{"compound": "gaseous Si(tBu)F2", "system": "name: (tert-butyl)difluorosilicon", "method": "ωB97M-V without VV10//ωB97X-D3(BJ)", "permanent electric dipole moment [D]": 2.36}
{"compound": "gaseous HfCl3(SMe)", "method": "PBE0-D3(BJ)", "total dipole moment [D]": 1.95, "HOMO energy level [eV]": -7.76, "computed HOMO–LUMO gap [eV]": 5.70, "zero-point vibrational energy (ZPVE) [kJ/mol]": 111.1, "standard absolute molar entropy, 298 K [J/(mol K)]": 434, "harmonic frequency of the strongest IR band [cm⁻¹]": 393}